Computed values

1. baddeleyite-type HfO2, C-on-O substitution (C_{O}), defect charge +3, O site with CN = 3, C1 point symmetry: RPBE at r²SCAN's lattice ⟨d(C–O)⟩ over 2 O neighbors of the defect C 1.406 Å
2. α-quartz SiO2 (P3221), C on Si's site next to Hf on Si's site, charge +1, C1 symmetry: DFT-r2SCAN ⟨d(C–O)⟩ over 2 O neighbors of the defect C 1.268 Å, total spin magnetic moment 1 μ_B
3. alpha-Al2O3 (R-3c), C-C pair (C_{Al}–C_{O}), C1 geometry, q = +3: DFT-r2SCAN (remark: the structure may be metastable in r2SCAN) ⟨d(C–O)⟩ (2 neighbors, defect C with the smaller minimum C–O distance) 1.397 Å, average C–O bond length (2 bonds) for the defect C atom farther from its nearest O 1.493 Å, total spin magnetic moment 0 μ_B